| formula | space group | system | theory | remark | result |
|---|---|---|---|---|---|
| shorted capacitor of wurtzite Al0.67Sc0.33N (0001) on Pt(111) and under Hf-ended HfN(111) | - | 8 cation planes thick, ordered alloy with zigzag chains of the rarer cation, fcc Pt and rock-salt HfN strained to fit the film, abrupt single-domain model, polarized away from the top interface, planes counted from the interface that the polarization points away from | r²SCAN+rVV10 | not checked against measurements | average Bader charge of the cations in cation plane 1 2.20 e; average Bader charge of the cations in cation plane 2 2.22 e; average Bader charge of the cations in cation plane 3 2.23 e; average Bader charge of the cations in cation plane 4 2.23 e; average Bader charge of the cations in cation plane 5 2.23 e; average Bader charge of the cations in cation plane 6 2.23 e |
| bixbyite In2O3 | Ia-3, No. 206 | N_i center, charge +2, spin 1/2, about C1 symmetry, nucleus: In with 5 O at 2.08 to 2.20 Å, 3.49 Å from the atom with the most spin | DD-PBE0 on HSE06 geometries | the isotropic part lacks core polarization | Fermi contact hyperfine parameter a of ¹¹⁵In 9.28 MHz; axial component of the ¹¹⁵In hyperfine tensor, (A∥ − a_iso)/2 1.63 MHz |
| hydroxylated monoclinic HfO2(-111), with 2.3 terminal OH and 2.3 bridging OH per nm² | - | C atom (in C3NiO3; bonded to O and Ni; one of 2 alike) of the adsorbed product of the step Ni(CO)4 → Ni(CO)3* + CO, coverage 0.76 per nm² | HSE06 ΔSCF on r²SCAN+rVV10 geometries | its lab check passed, but had no case like this; the product may have lower forms; less sure, as electrons probably drifted into a level that the hole pulls down | BE(C 1s) relative to E_vac of the surface prior to adsorption (single-line experimental calibration) 292.83 eV |
| 0.781 at.% O-substituted Ge (Fd-3m, impurity density 3.4×10²⁰ cm⁻³) | - | periodic array of neutral dopants, at the undoped r2SCAN lattice, site symmetry mm2, no spin-orbit coupling, conduction band edge taken at L | r²SCAN | not checked against measurements; another form is close in energy, and other methods may prefer it; its carriers are neither clearly free nor bound | position of the Γ conduction-band minimum relative to Ec before doping -0.061 eV; doping-induced change in the conduction valley offset EΓ − Ec 0.004 eV; Ec(0.81 ΓX) − E_CBM in the undoped host 0.345 eV; Δ-valley shift with respect to the CB edge due to doping (valley at 0.81 of Γ→X) 0.027 eV |
| surface reaction between WF6* and AlH3* giving WF5* and AlH3F* on tungsten (110) | - | - | harmonic transition-state theory on r²SCAN+rVV10//rev-vdW-DF2 | the same calculation in rev-vdW-DF2 missed its lab check on barriers; the path may rise further; only an estimate, as no saddle converged | log10 of the site-normalized backward rate constant in s⁻¹ at unit coverages, 300 °C -16.2 |
| a-InGaZnO4 (6.9 OH/nm²) | - | band of the Ga-O stretch of OH bonded to Ga (the higher in wavenumber of 2 such; one mode per cell) at the reacting site before the step O-H* + HfCl4 → O-HfCl3* + HCl, computational cell 1.2 nm² in area | GGA-PBEsol | not checked against measurements; one small patch, and a learned potential made the glass; rough, from few k-points | infrared band strength per cell, summed over the two in-plane axes 82 km/mol |
| a-GaZnO (Ga:Zn = 2:1) | - | Ga atom (bonded to 4 O; 2.40 Å from the defect) at interstitial H (charge +1; as a hydroxyl; nearest metals Ga at 2.4 Å, Ga at 2.4 Å, Ga at 2.6 Å, Ga at 2.9 Å and Ga at 2.9 Å) | LAK on r²SCAN geometries | such values missed their lab check; a learned potential made the glass; includes a lasting rearrangement of the glass | NQCC C_Q for Ga-71 -24.8 MHz |
| the reaction NH3* + O* → NH2* + OH* on Al-terminated NiAl(100) | - | - | harmonic transition-state theory on optB88-vdW//rev-vdW-DF2 | the same calculation in rev-vdW-DF2 missed its lab check on barriers | log10 of the site-normalized backward rate constant in s⁻¹ at unit coverages, 300 °C 8.8 |
| gaseous YH2(NH2) | - | name: amidodihydridoyttrium | binary-encounter-Bethe (BEB) theory on G0W0 levels//ωB97X-D3(BJ) | not checked against measurements | peak electron-impact total ionization cross section (TICS) 9.28 Å²; electron energy at the peak of the ionisation cross section 62 eV |
| aqueous [Hf(HPO4)(OH)(H2O)4]⁺ ion | - | pentagonal bipyramidal, singlet, ligand bound by 2 phosphoryl O, protonated at phosphoryl O; ligand, in any protonation state: phosphate | B3LYP-D4/C-PCM with 12 explicit outer waters | - | mean Hf–O_phosphoryl distance 2.188 Å; mean Hf–O(hydroxo) distance 2.019 Å; Hf–water bond distance (avg.) 2.221 Å; number of hydrogen bonds accepted from the solute by outer-shell water molecules 9; hydrogen-bond number NHB (donor: outer waters, acceptor: solute) 5 |
| bare Ir(111) | - | surface Ir atom (bonded to H and 9 Ir; level with the adsorbate-free surface's top heavy atom; one of 2 alike) beside the adsorbed product of the step AlHMe2 → AlMe2* + H*, coverage 0.98 per nm² | RPBE ΔSCF on r²SCAN+rVV10 geometries | its lab check passed, but had no case like this; the product may have lower forms | Ir 4f7/2 core-level binding energy (CLBE, Fermi-level reference, aligned to one measured peak) 60.35 eV; Ir 4f7/2 core-level shift with respect to the substrate line -0.46 eV |
| Si substituting for Ni at the coincidence interface of Si-terminated NiSi2(111) with Ta-terminated WC-type TaN(0001) | - | antisite coverage of 1 per 0.88 nm², lattice matching 7:12 (surface cells), θ = 10.9°, ε(TaN) = -1%, -1% | r²SCAN | not checked against measurements; an idealized interface, with no sites tried inside the TaN; the host has moments that may be an artifact; the conductor would break within itself first | free-surface segregation energy from a substitutional site in bulk NiSi2 (negative if bound) (antisite atom on the TaN fracture surface) -1.45 eV |
| a-InZnO (In:Zn = 1:2) | - | O atom (bonded to 4 Zn; 3.13 Å from the defect) at an O vacancy holding one H (charge +1; as H on metal; the missing O was bonded to 1 In and 3 Zn; nearest metals Zn at 1.7 Å, In at 1.9 Å, Zn at 2.2 Å, Zn at 2.7 Å and In at 3.3 Å) | r²SCAN | not checked against measurements; a learned potential made the glass; without the cell's charged background, about 0.2 eV higher per unit of positive charge; with the core hole its sign may differ | initial-state ΔBE(O 1s) vs. the O mean in the defect-free film 0.65 eV; O 1s binding energy shift without final-state effects, relative to the same atom in the absence of the defect 0.17 eV |
| β-Si3N4(0001) with F and NH coverages of 6.0 and 6.0 nm⁻², respectively | - | ligand transfer F* + GeCl4 → Cl* + GeFCl3, which hands Cl to a top Si atom (originally bonded to 3 N and 1 F), periodic surface cell, 1.50 nm² in area | transition-state theory on HSE06-D3(BJ)//r²SCAN+rVV10 | r2SCAN+rVV10 missed its lab check on barriers | common logarithm of the reaction frequency per free site in s⁻¹ at 150 °C, gas supplied at 1 Torr -24.8; common logarithm of the reaction frequency per free site in s⁻¹ at 250 °C, gas supplied at 1 Torr -19.8; common logarithm of the reaction frequency per free site in s⁻¹ at 350 °C, gas supplied at 1 Torr -16.5; log10 of the rate constant (s⁻¹) from the adsorbed state at 150 °C -18.7; log10 of the rate constant (s⁻¹) from the adsorbed state at 250 °C -12.9; log10 of the rate constant (s⁻¹) from the adsorbed state at 350 °C -8.9 |
| free-standing SnO2 in the rutile structure (P42/mnm, (100) slab, thickness = 6 cation layers) | - | p(2×1), both faces with 2 O replaced by 2 F apiece, per 30 Å² cell | one-shot HSE06 on r²SCAN+rVV10 orbitals and geometries | not checked against measurements; the k-mesh can miss a band edge | two-surface average ionization energy (IE) 10.78 eV; Eea averaged over the two sides 7.45 eV; theoretical Eg (counting any surface states) 3.32 eV |
| 4H-SiC(11-20) (rest of the surface covered with H) | - | reaction CH3Cl(g) → CH3* + Cl* (dissociative adsorption; CH3 goes to the C atom and Cl to the Si atom) at two bonded surface atoms (bare Si and bare C), simulation box cross-sectional area: 1.07 nm2 | r²SCAN+rVV10 | not checked against measurements | pre-reaction adsorption energy (negative = energetically favorable) -0.71 eV; energy change on forming the product from the separated reactants -3.61 eV |
| Si-Br scission by HF2⁻ (aq., Si(SiH3)3-Br cluster for post-halogen-etch Si) | - | microsolvated by 2 extra waters, 1 mol/L etchant, associative route | ωB97M-V/SMD//B3LYP-D4 | this method missed its lab check; no saddle was found, so a constrained structure stands in for it | Gibbs free energy of the first transition state (Si-F bond formation) relative to the separated reactants at 25 °C 28.9 kJ/mol; ΔG_TS2 relative to the free reactants (Si-Br breaking, T = 25 °C) -22.0 kJ/mol |
| ZrHfO4 | Pc, No. 7 | Al_Hf–N_O pair, polar orthorhombic phase, Hf and Zr in alternate (001) planes, charge -1, spin 1/2, on the O site with 2 Hf and 1 Zr at a mean 2.11 Å, about C1 symmetry, nucleus: Hf with 6 O at 2.02 to 2.32 Å and 1 N at 2.23 Å, 2.23 Å from the atom with the most spin | r²SCAN on HSE06 geometries | this charge is never the stable one; the isotropic part lacks core polarization | ¹⁷⁷Hf isotropic hyperfine parameter a_iso -22.0 MHz; ¹⁷⁷Hf anisotropic hyperfine parameter b (A∥ = a + 2b) -0.70 MHz |
| a-SiO2 (1.4 free OH nm⁻²) | - | etch step (*O)3Si(OH) + H2O(g) + H2O(g) → (*O)2Si(OH)2 + *OH + H2O(g) (H2O breaking the Si-O back bond, with a second H2O as the proton's relay), Si site with initial Si-O bond lengths of 1.62, 1.64, 1.64 and 1.66 Å, cleavage of the 1.66 Å bond, 1.45 nm² surface cell | transition-state theory on HSE06-D3(BJ)//r²SCAN+rVV10 with a ωB97M-V cluster correction | r2SCAN+rVV10 missed its lab check on barriers; a higher saddle may lie on the way; one patch of a glass that a learned potential made; one site of one small amorphous model; the barrier may be largely the molecule's release from another site; the surface is metastable, as it has a lower form | log10 of the rate constant in s⁻¹ for reaction from the adsorbed state at 25 °C -12.3; log10 of the rate constant in s⁻¹ for reaction from the adsorbed state at 250 °C -1.4; log10 of the rate constant in s⁻¹ for reaction from the adsorbed state at 600 °C 4.5 |
| diamond cubic Si | Fd-3m | Au on Si's site next to interstitial Cr, charge -1, spin 2, about Cs symmetry, nucleus: Si with 4 Si at 2.31 to 2.36 Å, 4.8 Å from the atom with the most spin, mean of 2 alike | HSE | sensitive to the k-mesh | N↑ − N↓ in the atom's Voronoi cell 0.008 electrons; s-projected spin magnetization within the atom's PAW sphere 0.003 electrons; p contribution to the site's PAW-sphere spin magnetisation -0.003 electrons; atomic d spin population ρd (PAW sphere) 0.002 electrons |
| gaseous NbCp(CO)4 | - | 10 Pa in 100 Pa N2 | unimolecular rate theory on r²SCAN-D4//PBE0-D3(BJ) | the same calculation in ωB97M-V missed its lab check on main-group rates; the fastest channel needs a change of spin, so may be far slower; a ground state's spin is unsure | log10 of the upper-bound overall first-order rate of one-step unimolecular decomposition in s⁻¹ at 100 °C -10.5; log10 of the upper-bound overall first-order rate of one-step unimolecular decomposition in s⁻¹ at 200 °C -4.2; log10 of the upper-bound overall first-order rate of one-step unimolecular decomposition in s⁻¹ at 300 °C -0.1; log10 of the upper-bound overall first-order rate of one-step unimolecular decomposition in s⁻¹ at 400 °C 2.7; temperature where the upper bound to the summed rate of one-step unimolecular decomposition pathways equals 0.01 s⁻¹ 250 °C |
| polar orthorhombic (Pca21) Hf0.5Zr0.5O2 with Er on 6.25% of the cation sites and compensating vacancies on 1.56% of the O sites | - | (001) film at +2% biaxial strain, one quasi-random Hf15Zr15Er2O63 cell, uniform polarization reversal through the tetragonal structure | HSE06 on r²SCAN+rVV10 geometries | the tetragonal structure is no minimum here, so the path may pass by others; 4f levels left out | theoretical Eg (at the transition state) 5.34 eV |
| aqueous [Ba(C2HO4)(H2O)7]⁺ ion | - | tricapped trigonal prismatic, singlet, ligand bound by 2 carboxyl O, protonated at carboxyl O; ligand, in any protonation state: oxalate | ωB97M-V/SMD//B3LYP-D4 with no outer waters | - | HOMO energy -10.172 eV; energy of the lowest unoccupied molecular orbital (which may be diffuse) 0.288 eV; ΔG_solv (implicit solvent) -381.2 kJ/mol; dipole moment μ about the centre of mass 19.36 D |
| amorphous In-Ga-Zn oxide (In:Ga:Zn = 1:1:2) | - | Zn atom (bonded to 5 O; to 4 O without the defect; 2.41 Å from the defect) at interstitial H (charge +1; as a hydroxyl; nearest metals Zn at 2.4 Å, Zn at 2.4 Å, Zn at 2.5 Å, In at 2.7 Å and Zn at 2.8 Å) | r²SCAN | such values missed their lab check; a learned potential made the glass; includes a lasting rearrangement of the glass | QCC C_Q for Zn-67 -8.8 MHz; quadrupolar asymmetry parameter ηQ 0.75 |